Crystal	System	Theory	Remark	Number of contacts per unit area between film Al and electrode Nb atoms [per nm²]	Smallest interatomic separation between film-side Al and electrode-side Nb [Å]	⟨d⟩ of Al(film)–Nb(electrode) contacts [Å]
capacitor at V = 0 (film: wurtzite Al$_{0.67}$Sc$_{0.33}$N (0001), both electrodes: NbN (111) with Nb termination)	single-domain film 8 cation planes thick, atomically sharp contacts, less abundant cation ordered in zigzag chains, rock-salt NbN strained to match the film, interface at the tail of the polarization vector	r2SCAN+rVV10	not checked against measurements; the electrode is strained by up to 5.0%	21.7	3.22	3.24